Computed values

Q: What does DFT-PBEsol give for CsVS2 (cesium vanadium sulfide) (C2/c) (-2% uniaxial strain along [010])?
A: The maximum distance from S to its first-shell neighbors is 2.223 Å and the average strain perpendicular to the loading direction is 0.509 %.

Q: What does DFT-PBEsol give for ordered Sn0.25Si0.75 (R-3m) (+1.5% biaxial strain in the (0001) plane)?
A: The strain energy per atom is 5.309 meV per atom and the average in-plane stress (tensile positive) is 2.377 GPa.

Q: What does DFT-PBEsol give for VRuCoSi3 (vanadium ruthenium cobalt silicide) (R3m)?
A: The elastic modulus C33 is 302.8 GPa, the elastic modulus C44 is 70.02 GPa, the Poisson's ratio (Hill) is 0.376, the polycrystalline longitudinal elastic wave velocity vl is 6.626 km s⁻¹, the polycrystalline shear wave velocity is 2.952 km s⁻¹ and the θD from elastic constants is 412.9 K.

Q: What does DFT-r2SCAN give for SnPb4SeTe4 (C2/m)?
A: The atomic volume is 33.2 Å³ per atom.